Simulation summary

r²SCAN predicts that orthorhombic MgHg<sub>2</sub>S<sub>3</sub> [Cmc2<sub>1</sub>] has a volume of 24.9 Å3/atom.